First-principles data

crystal; space group; functional; formation energy [eV/atom]
NaRb12; Im-3; DFT (r2SCAN); 0.02
Fe3GeTe2 (FGT); P63/mmc; DFT (r2SCAN); -0.07